BeCN2 in Cm, no. 8
functional: r²SCAN+rVV10 and r²SCAN
strongest infrared line: 948 cm-1
strongest infrared line's intensity: 1662 km/mol
total infrared intensity: 4794 km/mol
highest polar longitudinal frequency: 1748 cm-1

Bi2CoMnO6 in C2/c, no. 15
functional: r²SCAN+U and PBEsol+U
strongest infrared line: 401 cm-1
strongest infrared line's intensity: 1039 km/mol
total infrared intensity: 10474 km/mol
highest polar longitudinal frequency: 626 cm-1

ZnVO3 in P-1, no. 2
functional: r²SCAN+U and HSE06
strongest infrared line: 555 cm-1
strongest infrared line's intensity: 728 km/mol
total infrared intensity: 5140 km/mol
highest polar longitudinal frequency: 856 cm-1

MgGa2SiN4 in I-42m
functional: DFT (r2SCAN)
strongest infrared line: 621 cm-1
strongest infrared line's intensity: 2469 km/mol
total infrared intensity: 7789 km/mol
highest polar longitudinal frequency: 923 cm-1